DFT results

We ran DFT-PBEsol on the (11-20) surface of ZrTiC2 (R-3m) (9.6 Å film) and found that its average distance from each atom to its closest neighbor is 2.119 angstrom, its slab thickness d between the centres of the outermost atoms is 7.883 angstrom and its minimum atomic pair distance r_min is 2.030 angstrom.
When the (10-11) surface of IrCo6 (R-3) (4.2 Å film) is calculated with DFT-PBEsol, the average distance from each atom to its closest neighbor is 2.358 angstrom, the slab thickness d between the centres of the outermost atoms is 3.269 angstrom and the minimum atomic pair distance r_min is 2.327 angstrom.
We ran PBE+D3(BJ) on an ultrathin sheet of Bi1 Sb1 Te3 (R-3m, no. 166) (2-layer-thick film) and found that its average distance from each atom to its closest neighbor is 3.056 angstrom, its thickness d from the bottommost to the topmost atom is 17.53 angstrom and its average layer-to-layer distance is 9.986 angstrom.
We ran DFT-PBEsol on the C1 Ge4 Si5(100) surface (Imm2, no. 44) (film 3.7 angstroms in thickness) and found that its average distance from each atom to its closest neighbor is 2.136 angstrom, its slab thickness d between the centres of the outermost atoms is 2.748 angstrom and its minimum atomic pair distance r_min is 1.796 angstrom.